DFT results

Calculations on Bi1 Nb1 O3 (#216) with r2SCAN+rVV10 yield a ΔE$_{f}$ of -2.15 eV/atom. Calculations on Ga1 O2 Sc1 (#87) with the learned potential PET-MAD, at its own relaxed structure and not DFT's yield a mean atomic volume of the MLFF-optimized structure of 14.91 Å³ per atom, an E$_{f}$ (MLIP energies, MLIP-relaxed geometries) of -2.569 eV/atom and a formation energy with respect to competing phases, with relaxations and energies from the same ML interatomic potential of 290 meV/atom.